Ba5Mo2N7 (P-1), (001) surface, ending in MoN over BaN by DFT-r2SCAN => half the trace of the surface stress tensor (tensile positive) -0.2 N/m
tetragonal Fe₂NiPdN(110) surface (No. 123), top layer a half layer of Fe, then NiPdN by DFT-r2SCAN => half the trace of the surface stress tensor (tensile positive) 1.0 N/m
hexagonal strontium oxychloride(112̄0) surface (No. 186), top layer Cl (out of SrCl₂), then SrCl (out of SrCl₂) and Sr₂OCl₂ by r²SCAN+rVV10 => half the trace of the surface stress tensor (tensile positive) 0.1 N/m
Sc6Zr2N (C2/c), (010) surface, ending in 4 Sc over Sc2Zr2N by DFT-r2SCAN => half the trace of the surface stress tensor (tensile positive) 1.8 N/m